Computed values

## (111) surface of silicon with one F atop every top-layer Si atom, etch step (*Si)3Si• + C2F6(g) → (*Si)3SiF + CF3(CF2)(g) (the dangling bond taking F from C2F6), 1.15 nm^2 surface supercell
HSE06-D3(BJ)//r2SCAN+rVV10 results
remark: this method missed its lab check on barriers; semilocal DFT tends to lower or remove radicals' barriers
activation energy from the adsorbed state: 1.26 eV
transition-state energy relative to the separated reactants: 1.06 eV
transition-state energy relative to the adsorbed products: 1.45 eV
max_(i<j) (E_j − E_i) along the reaction path, including desorption: 1.26 eV

## amorphous SiO₂ with an OH coverage of 4.1 nm⁻², etch step (*O)3Si(OH) + HF(g) → (*O)2SiF(OH) + *OH (HF breaking the Si-O back bond), starting geometry around one Si atom: Si-O bonds of 1.59, 1.61, 1.64 and 1.65 Å, in a cell of 1.45 nm²
ωB97M-V//r2SCAN+rVV10 results
remark: r2SCAN+rVV10 missed its lab check on barriers; a higher saddle may lie on the way; one patch of a glass that a learned potential made; one site of one small amorphous model; the surface is metastable, as it has a lower form
activation energy from the adsorbed state: 1.38 eV
transition-state energy relative to the separated reactants: 0.76 eV
reverse reaction barrier: 0.91 eV